DFT results

Formula & Functional & Remark & Result \\
\hline
a single Si adatom on Al(111) & PBEsol & the same calculation in r2SCAN+rVV10 missed its lab check on barriers & hopping barrier along the easiest diffusion direction 0.035 eV \\
a single Mn adatom on Ti(0001) under 1.5% of biaxial compression & PBEsol & not checked against measurements; the adatom is metastable, as it's lower once it enters or rearranges the surface; a lower route may have been missed; the program warned about an electronic state; functionals disagree on its spin & hopping barrier along the easiest diffusion direction 0.125 eV \\
S_1 on clean NiAl(110) & r2SCAN+rVV10 & this method missed its lab check on barriers & hopping barrier along the easiest diffusion direction 0.605 eV \\
single H adatom on a WS₂ monolayer & rev-vdW-DF2 & the same calculation in r2SCAN+rVV10 missed its lab check on barriers & hopping barrier along the easiest diffusion direction 0.274 eV \\
Y_1 on clean GaN(101̄0) & rev-vdW-DF2 & the same calculation in r2SCAN+rVV10 missed its lab check on barriers; the adatom is metastable, as it's lower once it enters or rearranges the surface & hopping barrier along the easiest diffusion direction 0.897 eV; adatom migration barrier for hopping in the second most favorable direction 2.979 eV \\
isolated Nb adatom on Fe(100) & r2SCAN+rVV10 & this method missed its lab check on barriers; functionals disagree on its spin & hopping barrier along the easiest diffusion direction 0.522 eV; adatom–substrate atom exchange barrier 0.938 eV \\
single Au atom adsorbed on monolayer 1T-ZrS₂ & HSE06//r2SCAN+rVV10 & the same calculation in r2SCAN+rVV10 missed its lab check on barriers; the program warned about an electronic state; may depend on the cell and k-mesh & hopping barrier along the easiest diffusion direction 0.253 eV \\
Co adatom on pseudomorphic 2 ML Nb/Ta(110) & RPBE & not checked against measurements; functionals disagree on its spin; the added element's arrangement is assumed & hopping barrier along the easiest diffusion direction 0.377 eV \\
a single W adatom on Cu(111) with Cr in a quarter of its top layer & RPBE & not checked against measurements; functionals disagree on its spin; the added element's arrangement is assumed & hopping barrier along the easiest diffusion direction 0.803 eV; adatom–substrate atom exchange barrier 1.156 eV \\
adsorbed Ta monomer on compressively strained Ir(111) (3%, biaxial) & RPBE & not checked against measurements & hopping barrier along the easiest diffusion direction 0.477 eV \\
isolated Ti adatom on Mo(211) & RPBE & the same calculation in r2SCAN+rVV10 missed its lab check on barriers & hopping barrier along the easiest diffusion direction 0.396 eV; adatom migration barrier for hopping in the second most favorable direction 2.047 eV; adatom–substrate atom exchange barrier 1.243 eV \\
a single Co adatom on Ru(0001) with Ag in a quarter of its top layer & RPBE & not checked against measurements; the added element's arrangement is assumed & hopping barrier along the easiest diffusion direction 1.020 eV \\